Computed values

reaction Al(N(CH3)2)(Me-amd)* → Al(N(CH3)2)* + Me-amd* on Al/Cu-terminated θ-CuAl2(101), Me-amd: N,N'-dimethylacetamidinate
functional: r2SCAN+rVV10//rev-vdW-DF2
remark: the same calculation in rev-vdW-DF2 missed its lab check; the saddle has no imaginary mode on a rigid slab
activation energy from the adsorbed reactant: 1.23 eV

α-Al₂O₃(0001) slab with a fluorinated surface holding 10.2 F per nm², reaction Al* + 3 F* + 2 Hdmae(g) → Al vacancy + AlF(dmae)2(g) + 2 HF(g) (dmae = 2-dimethylaminoethoxide) at a top Al atom (originally bonded to 3 F and 3 O), in a rebuilt form of the surface, 1.37 nm² cell
functional: HSE06-D3(BJ)//r2SCAN+rVV10
remark: r2SCAN+rVV10 missed its lab check on which materials etch; the surface has many rebuilt forms, and lower ones may exist
overall reaction energy per atom removed: 3.57 eV